Computed values

HSE06 hybrid DFT gives the (001) surface of MgY2Se3 (I4/mmm) (8.6 Å film) (remark: doubtful: it includes the strain energy of another functional's geometry) a surface energy γ of 0.84 J/m2.

SCAN+rVV10 gives TiSi2 (C2/c) a density of states N(E) averaged over approximately E_F ± 0.4 eV of 0.267 states/eV per atom.